r2SCAN+U run on alpha-CoV2O6 in C2/m, (010) surface, ending in half a plane of CoV2O6 over CoV2O6, from the bulk band edges finished: electron affinity = 5.1 eV
HSE06 run on nowackiite (Cu₆Zn₃As₄S₁₂), (101̄1) surface, outermost layer Zn, subsurface As (out of AsS), S (out of ZnS) and AsS, from the bulk band edges finished: electron affinity = 3.4 eV
r2SCAN+rVV10 run on CdSn₀.₆₅Ge₀.₃₅As₂ in I4̄2d, #122, disordered solid solution finished: formation energy = -0.2 eV/atom
HSE06 run on MoSe₁.₇₆₇Te₀.₂₃₃ in P6₃/mmc, #194, disordered solid solution finished: calculated band gap with spin-orbit coupling = 1.37 eV, calculated least direct gap = 1.75 eV, calculated gap bowing = -0.14 eV
r2SCAN+rVV10 with HSE06 band edges run on ordered W₀.₈₇₅Mo₀.₁₂₅Se₂ in P6̄m2, #187, H interstitial (Hᵢ) finished: transition level above valence band (+1/0) = 1.12 eV, transition level below conduction band (+1/0) = 0.36 eV, transition level above valence band (0/-1) = 1.37 eV, transition level below conduction band (0/-1) = 0.11 eV
r2SCAN+rVV10 run on NaSbAt4 in C2/m finished: formation energy = -0.5 eV/atom
HSE06 run on PbSb2Te4 in R-3m, (10-14) surface, ending in Te over Sb, from the bulk band edges finished: ionization energy = 4.8 eV
r²SCAN run on ScZr₅N₆ in C2/m, #12 finished: formation energy = -2.0 eV/atom